First-principles data

Within LDA on r²SCAN+rVV10 geometries, C in place of N at the 180° domain wall on (11-20) in wurtzite AlN (the armchair inversion boundary, charge -1, one defect per 107 Å² of wall, wall moving held flat) (remark: not checked against measurements; uncorrected for its images' field, which can attract the wall) is found to have an energy barrier for the DW to step through the point defect, easy direction of motion of 1.787 eV, an energy barrier for the domain wall to step through the defect in the harder direction of 1.787 eV, an overall migration barrier of the domain wall past the defect in the easier direction of 1.994 eV and an overall energy barrier for the domain wall to pass the defect, harder direction of 1.994 eV. Within LDA on r²SCAN+rVV10 geometries, Ta replacing Al at the 180° (101̄0) DW in wurtzite-phase AlN (inversion boundary IDB* with zigzag structure, defect with q = +2, periodic wall area 93 Å² per defect, wall moved without bending) (remark: not checked against measurements; uncorrected for its images' field, which can attract the wall) is found to have an energy barrier for the DW to step through the point defect, easy direction of motion of 2.475 eV, an energy barrier for the domain wall to step through the defect in the harder direction of 2.642 eV, an overall migration barrier of the domain wall past the defect in the easier direction of 3.092 eV and an overall energy barrier for the domain wall to pass the defect, harder direction of 3.183 eV. Fe replacing Al at the 180° (112̄0) DW in wurtzite-phase AlN (armchair inversion domain boundary, defect charge state 0, one defect per 107 Å² of wall area, wall kept planar as it moves) was studied in HSE06 on r²SCAN+rVV10 geometries (remark: not checked against measurements), where its energy barrier for the DW to step through the point defect, easy direction of motion equals 1.945 eV, its energy barrier for the domain wall to step through the defect in the harder direction equals 1.945 eV, its overall migration barrier of the domain wall past the defect in the easier direction equals 2.090 eV, its overall energy barrier for the domain wall to pass the defect, harder direction equals 2.090 eV and its ΔE‡ for motion of the undefected domain wall, same area of wall equals 2.017 eV. a proton bound to O at the 180° domain wall on (100) in tetragonal BaTiO3 (strained to match SrTiO₃ in a and b, defect carrying charge +1 at (0.5, 0.5, 0) in units of the non-polar parent's lattice vectors, sheet density of one defect per 65 Å² of wall, wall translated with a flat profile) was studied in HSE06 on r²SCAN+rVV10 geometries (remark: not checked against measurements; uncorrected for its images' field, which can attract the wall; may not be converged with the cell's length), where its energy barrier for the DW to step through the point defect, easy direction of motion equals 0.163 eV, its energy barrier for the domain wall to step through the defect in the harder direction equals 0.171 eV, its overall migration barrier of the domain wall past the defect in the easier direction equals 0.445 eV and its overall energy barrier for the domain wall to pass the defect, harder direction equals 0.445 eV. Within LDA on r²SCAN+rVV10 geometries, a proton bonded to O at the 180° domain wall on (100) in polar orthorhombic (Pca2₁) HfO₂ (with the tetragonal pattern reversed and the polar layers in register, charge +1, defect at (0.25, 0.75, 0.25) of the non-polar parent's cell, 3-fold O site, one defect per 51 Å² of wall, wall moving with oxygen crossing the cation plane) (remark: not checked against measurements; uncorrected for its images' field, which can attract the wall) is found to have an energy barrier for the DW to step through the point defect, easy direction of motion of 0.013 eV, an energy barrier for the domain wall to step through the defect in the harder direction of 0.219 eV, an overall migration barrier of the domain wall past the defect in the easier direction of 0.474 eV and an overall energy barrier for the domain wall to pass the defect, harder direction of 0.489 eV. a vacancy of O at the 180° domain wall on (010) in polar orthorhombic (Pca21) HfO2 (with the tetragonal pattern reversed and the polar layers in register, which is locally Pbca, charge +1, defect at (0.25, 0.25, 0.25) of the non-polar parent's cell, 4-fold O site, one defect per 53 Å² of wall, wall moving with oxygen crossing the cation plane) was studied in PBEsol on r²SCAN+rVV10 geometries (remark: not checked against measurements; uncorrected for its images' field, which can attract the wall), where its energy barrier for the DW to step through the point defect, easy direction of motion equals 0.982 eV, its energy barrier for the domain wall to step through the defect in the harder direction equals 1.012 eV, its overall migration barrier of the domain wall past the defect in the easier direction equals 1.031 eV and its overall energy barrier for the domain wall to pass the defect, harder direction equals 1.032 eV. Ga in place of Al at the 180° domain wall on (11-20) in wurtzite AlN (the armchair inversion boundary, charge 0, one defect per 107 Å² of wall, wall moving held flat) was studied in PBEsol on r²SCAN+rVV10 geometries (remark: not checked against measurements), where its energy barrier for the DW to step through the point defect, easy direction of motion equals 1.877 eV, its energy barrier for the domain wall to step through the defect in the harder direction equals 1.877 eV, its overall migration barrier of the domain wall past the defect in the easier direction equals 1.979 eV, its overall energy barrier for the domain wall to pass the defect, harder direction equals 1.979 eV and its ΔE‡ for motion of the undefected domain wall, same area of wall equals 1.873 eV. Within r²SCAN+rVV10, substitutional F_O defect at the (010) 180° domain wall of Pca2_1 Hf₀.₅Zr₀.₅O₂ (wall: tetragonal pattern retained and polar layers in register, cation order: alternating planes along c, charge: +1, defect position: (0.25, 0.75, 0.25) in nonpolar parent cell, site: O (CN 3), wall area per defect: 53 Å², wall motion: O stays in its cation tetrahedron) (remark: not checked against measurements; uncorrected for its images' field, which can attract the wall) is found to have an energy barrier for the DW to step through the point defect, easy direction of motion of 0.180 eV, an energy barrier for the domain wall to step through the defect in the harder direction of 0.204 eV, an overall migration barrier of the domain wall past the defect in the easier direction of 0.198 eV and an overall energy barrier for the domain wall to pass the defect, harder direction of 0.204 eV. Within HSE06 on r²SCAN+rVV10 geometries, substitutional Sc_Hf defect at the (100) 180° domain wall of Pca2_1 HfO₂ (with the tetragonal pattern reversed and the polar layers in register, charge -1, defect at (0, 0, 0) of the non-polar parent's cell, one defect per 51 Å² of wall, wall moving with oxygen crossing the cation plane) (remark: not checked against measurements; uncorrected for its images' field, which can attract the wall) is found to have an energy barrier for the DW to step through the point defect, easy direction of motion of 0.056 eV, an energy barrier for the domain wall to step through the defect in the harder direction of 0.226 eV, an overall migration barrier of the domain wall past the defect in the easier direction of 0.217 eV and an overall energy barrier for the domain wall to pass the defect, harder direction of 0.226 eV. Sc in place of Al at the 180° domain wall on (21-30) in wurtzite AlN (an IDB* with a kink every 2½ cells, whose step moves those kinks, charge 0, one defect per 82 Å² of wall) was studied in HSE06 on r²SCAN+rVV10 geometries (remark: not checked against measurements), where its energy barrier for the DW to step through the point defect, easy direction of motion equals 0.838 eV, its energy barrier for the domain wall to step through the defect in the harder direction equals 0.850 eV, its overall migration barrier of the domain wall past the defect in the easier direction equals 1.093 eV, its overall energy barrier for the domain wall to pass the defect, harder direction equals 1.158 eV and its ΔE‡ for motion of the undefected domain wall, same area of wall equals 1.011 eV. Within r²SCAN on r²SCAN+rVV10 geometries, an Ca_Hf + V_O complex at the (010)-plane 180° domain wall in Pca2₁ orthorhombic Hf₀.₅Zr₀.₅O₂ (cations ordered in alternating (001) layers, Pbca-type wall reversing the tetragonal pattern but keeping polar-layer registry, q = 0 complex involving a 3-coordinate O site, at (0, 0, 0) and (0.25, -0.25, 0.25) in the paraelectric parent cell, one per 53 Å² of wall, switching path with O going through the cation plane) (remark: not checked against measurements) is found to have an energy barrier for the DW to step through the point defect, easy direction of motion of 0.864 eV, an energy barrier for the domain wall to step through the defect in the harder direction of 0.978 eV, an overall migration barrier of the domain wall past the defect in the easier direction of 0.888 eV, an overall energy barrier for the domain wall to pass the defect, harder direction of 0.978 eV and a ΔE‡ for motion of the undefected domain wall, same area of wall of 0.774 eV. Within PBEsol on r²SCAN+rVV10 geometries, substitutional La_Hf defect at the (100) 180° domain wall of Pca2_1 HfO₂ (defect of charge -1 at (0.5, 0, 0.5) in paraelectric parent coordinates, one per 51 Å² of wall, tetragonal pattern unreversed, polar layers unshifted, oxygen staying within its cation tetrahedron as the wall advances) (remark: not checked against measurements; the fixed cell favours places midway through a step; depends on the cell's width; uncorrected for its images' field, which can attract the wall) is found to have an energy barrier for the DW to step through the point defect, easy direction of motion of 0.031 eV, an energy barrier for the domain wall to step through the defect in the harder direction of 0.032 eV, an overall migration barrier of the domain wall past the defect in the easier direction of 0.401 eV and an overall energy barrier for the domain wall to pass the defect, harder direction of 0.402 eV. Yb replacing Al at the 180° (112̄0) DW in wurtzite-phase AlN (armchair inversion domain boundary, defect charge state 0, one defect per 107 Å² of wall area, wall kept planar as it moves) was studied in HSE06 on r²SCAN+rVV10 geometries (remark: not checked against measurements), where its energy barrier for the DW to step through the point defect, easy direction of motion equals 1.837 eV, its energy barrier for the domain wall to step through the defect in the harder direction equals 1.837 eV, its overall migration barrier of the domain wall past the defect in the easier direction equals 2.115 eV, its overall energy barrier for the domain wall to pass the defect, harder direction equals 2.115 eV and its ΔE‡ for motion of the undefected domain wall, same area of wall equals 2.017 eV. a vacancy of oxygen at the 180-degree domain wall on (110) in polar orthorhombic (Pca21) Hf₀.₅Zr₀.₅O₂ (with the tetragonal pattern reversed and the polar layers in register, cations ordered in planes that alternate along c, charge 0, defect at (0.25, 0.25, 0.25) of the non-polar parent's cell, 4-fold O site, one defect per 74 Å² of wall, wall moving with oxygen crossing the cation plane) was studied in r²SCAN+rVV10 (remark: not checked against measurements; depends on the cell's width), where its energy barrier for the DW to step through the point defect, easy direction of motion equals 0.207 eV, its energy barrier for the domain wall to step through the defect in the harder direction equals 0.270 eV, its overall migration barrier of the domain wall past the defect in the easier direction equals 0.284 eV, its overall energy barrier for the domain wall to pass the defect, harder direction equals 0.314 eV and its ΔE‡ for motion of the undefected domain wall, same area of wall equals 0.245 eV. Within HSE06 on r²SCAN+rVV10 geometries, substitutional Ta_Hf defect at the (010) 180° domain wall of Pca2_1 Hf₀.₅Zr₀.₅O₂ (same tetragonal pattern in both domains, no polar-layer offset, cation species alternating by plane along [001], defect charge +1, site (0, 0, 0) of the nonpolar parent cell, wall area per defect 53 Å², wall moving by the shift-inside path (O stays within its cation tetrahedron)) (remark: not checked against measurements; uncorrected for its images' field, which can attract the wall) is found to have an energy barrier for the DW to step through the point defect, easy direction of motion of 0.300 eV, an energy barrier for the domain wall to step through the defect in the harder direction of 0.355 eV, an overall migration barrier of the domain wall past the defect in the easier direction of 0.337 eV and an overall energy barrier for the domain wall to pass the defect, harder direction of 0.355 eV. H in place of O at the 180° domain wall on (010) in polar orthorhombic (Pca21) Hf0.5Zr0.5O2 (with the tetragonal pattern kept and the polar layers in register, cations ordered in planes that alternate along c, charge +1, defect at (0.25, 0.75, 0.25) of the non-polar parent's cell, 3-fold O site, one defect per 53 Å² of wall, wall moving with oxygen staying in its cation tetrahedron) was studied in r²SCAN+rVV10 (remark: not checked against measurements; uncorrected for its images' field, which can attract the wall), where its energy barrier for the DW to step through the point defect, easy direction of motion equals 0.046 eV, its energy barrier for the domain wall to step through the defect in the harder direction equals 0.087 eV, its overall migration barrier of the domain wall past the defect in the easier direction equals 0.205 eV and its overall energy barrier for the domain wall to pass the defect, harder direction equals 0.230 eV. substitutional Nb_Hf defect at the (010) 180° domain wall of Pca2_1 HfO₂ (defect at (0, 0, 0) of the nonpolar prototype cell, charge state +1, one per 53 Å² of a Pbca-type wall that reverses the tetragonal pattern, keeps polar-layer registry and moves with O crossing the cation plane) was studied in r²SCAN+rVV10 (remark: not checked against measurements; uncorrected for its images' field, which can attract the wall), where its energy barrier for the DW to step through the point defect, easy direction of motion equals 0.828 eV, its energy barrier for the domain wall to step through the defect in the harder direction equals 0.834 eV, its overall migration barrier of the domain wall past the defect in the easier direction equals 0.955 eV and its overall energy barrier for the domain wall to pass the defect, harder direction equals 0.955 eV. a complex of substitutional iron on the titanium site and one oxygen vacancy at a (100) 180° domain wall in tetragonal PbTiO₃ (a and b fixed to the SrTiO₃ lattice, charge state +1, defect pair at (0.5, 0.5, 0.5) and (0.5, 0.5, 0) in the nonpolar parent cell, wall area 65 Å² per pair, wall kept planar during motion) was studied in r²SCAN on r²SCAN+rVV10 geometries (remark: not checked against measurements; the defect partly reverses its neighbours; uncorrected for its images' field, which can attract the wall), where its energy barrier for the DW to step through the point defect, easy direction of motion equals 0.199 eV, its energy barrier for the domain wall to step through the defect in the harder direction equals 0.200 eV, its overall migration barrier of the domain wall past the defect in the easier direction equals 0.514 eV and its overall energy barrier for the domain wall to pass the defect, harder direction equals 0.624 eV. (Y_Al, O_N) defect pair at the 180° domain wall parallel to (101̄0) in hexagonal wurtzite AlN (IDB* zigzag wall, q = +1, defect sites (0.333, 0.667, 0) and (0.333, 0.667, -0.5) in the paraelectric reference cell, 93 Å² of wall per defect, wall kept planar as it moves) was studied in r²SCAN on r²SCAN+rVV10 geometries (remark: not checked against measurements; uncorrected for its images' field, which can attract the wall), where its energy barrier for the DW to step through the point defect, easy direction of motion equals 3.616 eV, its energy barrier for the domain wall to step through the defect in the harder direction equals 3.811 eV, its overall migration barrier of the domain wall past the defect in the easier direction equals 3.811 eV and its overall energy barrier for the domain wall to pass the defect, harder direction equals 3.814 eV. Within LDA on r²SCAN+rVV10 geometries, Y in place of Zr paired with a vacancy of O at the 180° domain wall on (010) in polar orthorhombic (Pca21) ZrO2 (with the tetragonal pattern reversed and the polar layers in register, which is locally Pbca, charge +1, defect at (0, 0, 0) and (0.25, -0.25, 0.25) of the non-polar parent's cell, 3-fold O site, one defect per 54 Å² of wall, wall moving with oxygen crossing the cation plane) (remark: not checked against measurements; the defect's form is only metastable; uncorrected for its images' field, which can attract the wall) is found to have an energy barrier for the DW to step through the point defect, easy direction of motion of 0.806 eV, an energy barrier for the domain wall to step through the defect in the harder direction of 0.888 eV, an overall migration barrier of the domain wall past the defect in the easier direction of 0.871 eV and an overall energy barrier for the domain wall to pass the defect, harder direction of 0.888 eV. Within PBEsol on r²SCAN+rVV10 geometries, N in place of O at the 180° domain wall on (010) in polar orthorhombic (Pca21) HfO2 (with the tetragonal pattern reversed and the polar layers in register, which is locally Pbca, charge -1, defect at (0.25, 0.75, 0.25) of the non-polar parent's cell, 3-fold O site, one defect per 53 Å² of wall, wall moving with oxygen staying in its cation tetrahedron) (remark: not checked against measurements; uncorrected for its images' field, which can attract the wall) is found to have an energy barrier for the DW to step through the point defect, easy direction of motion of 1.791 eV, an energy barrier for the domain wall to step through the defect in the harder direction of 1.835 eV, an overall migration barrier of the domain wall past the defect in the easier direction of 2.123 eV and an overall energy barrier for the domain wall to pass the defect, harder direction of 2.165 eV. Mg_Ti at the 180° domain wall parallel to (100) in the tetragonal phase of PbTiO₃ (strained to match SrTiO₃ in a and b, defect carrying charge -2 at (0.5, 0.5, 0.5) in units of the non-polar parent's lattice vectors, sheet density of one defect per 65 Å² of wall, wall translated with a flat profile) was studied in r²SCAN+rVV10 (remark: not checked against measurements; uncorrected for its images' field, which can attract the wall), where its energy barrier for the DW to step through the point defect, easy direction of motion equals 0.174 eV, its energy barrier for the domain wall to step through the defect in the harder direction equals 0.174 eV, its overall migration barrier of the domain wall past the defect in the easier direction equals 0.503 eV and its overall energy barrier for the domain wall to pass the defect, harder direction equals 0.504 eV. Within HSE06 on r²SCAN+rVV10 geometries, La replacing Ga at the 180° (213̄0) DW in wurtzite-phase GaN (IDB* domain wall, kink-to-kink distance 2½ cells, step carried by the kinks already present, charge state q = 0, planar defect density of 1 per 87 Å² of wall) (remark: not checked against measurements) is found to have an energy barrier for the DW to step through the point defect, easy direction of motion of 0.827 eV, an energy barrier for the domain wall to step through the defect in the harder direction of 0.855 eV, an overall migration barrier of the domain wall past the defect in the easier direction of 1.325 eV, an overall energy barrier for the domain wall to pass the defect, harder direction of 1.412 eV and a ΔE‡ for motion of the undefected domain wall, same area of wall of 1.137 eV. Within r²SCAN+rVV10, fluorine substituted for oxygen at the 180° domain wall on the (112̄0) plane of LiNbO₃ (space group R3c) (Y-wall geometry, charge state +1, defect at (0.25, 0.625, 0.875) in the paraelectric parent's rhombohedral setting, one defect per 82 Å² of wall area) (remark: not checked against measurements; uncorrected for its images' field, which can attract the wall) is found to have an energy barrier for the DW to step through the point defect, easy direction of motion of 0.099 eV, an energy barrier for the domain wall to step through the defect in the harder direction of 0.236 eV, an overall migration barrier of the domain wall past the defect in the easier direction of 0.267 eV and an overall energy barrier for the domain wall to pass the defect, harder direction of 0.286 eV.